Computed values

sapphire (Al$_2$O$_3$), magnesium–hafnium complex (Mg$_{Al}$–Hf$_{Al}$), charge -1, spin 1/2, about C3 symmetry, nucleus: Mg with 6 O at 1.96 to 2.13 Å, part of the defect, 2.78 Å from the atom with the most spin by r2SCAN on HSE06 geometries → e²qQ/h for ²⁵Mg 4.08 MHz, ∫(ρ↑ − ρ↓) dV over the atom's Voronoi cell 0.013 electrons
HfO$_2$ (Pca2$_1$, orthorhombic), magnesium–carbon complex (Mg$_{Hf}$–C$_{O}$), charge +1, spin 1/2, on the O site with 3 Hf at a mean 2.10 Å, about C1 symmetry, nucleus: Mg with 6 O at 1.96 to 2.34 Å and 1 C at 2.22 Å, part of the defect, 2.22 Å from the atom with the most spin by r2SCAN on HSE06 geometries (remark: the electron may be partly the host's own; the sign means little, as η is near 1) → e²qQ/h for ²⁵Mg -8.61 MHz